Calculated properties

[r2SCAN+rVV10] Be₂RbCsAs₂ (space group Cm): number of electrons in occupied 5p states per Cs atom = 5.9, centre of gravity of the occupied Cs 5p states with respect to the top of the valence band = -9.08 eV, number of electrons in occupied 4p states per Rb atom = 6.0, centre of gravity of the occupied Rb 4p states with respect to the top of the valence band = -12.00 eV, number of electrons in occupied 4s states per As atom = 1.4, centre of gravity of the occupied As 4s states with respect to the top of the valence band = -9.86 eV
[DFT-r2SCAN] Pt₂Ir₃La₈ (space group P1̄): number of electrons in occupied 5d states per La atom = 2.1, centre of gravity of the occupied La 5d states with respect to the Fermi energy = -2.27 eV, number of electrons in occupied 4f states per La atom = 0.2, centre of gravity of the occupied La 4f states with respect to the Fermi energy = -2.36 eV, number of electrons in occupied 5d states per Ir atom = 8.0, centre of gravity of the occupied Ir 5d states with respect to the Fermi energy = -2.73 eV
[DFT-r2SCAN] Al₁₂CrMg₁₆ (space group R3m): number of electrons in occupied 3d states per Cr atom = 5.1, centre of gravity of the occupied Cr 3d states with respect to the Fermi energy = -2.00 eV, number of electrons in occupied 3p states per Al atom = 3.0, centre of gravity of the occupied Al 3p states with respect to the Fermi energy = -3.23 eV
[DFT-r2SCAN] KRb₄F₅ (space group I4/m): number of electrons in occupied 4p states per Rb atom = 6.0, centre of gravity of the occupied Rb 4p states with respect to the top of the valence band = -7.33 eV, number of electrons in occupied 3p states per K atom = 6.0, centre of gravity of the occupied K 3p states with respect to the top of the valence band = -10.01 eV, number of electrons in occupied 2p states per F atom = 5.8, centre of gravity of the occupied F 2p states with respect to the top of the valence band = -0.32 eV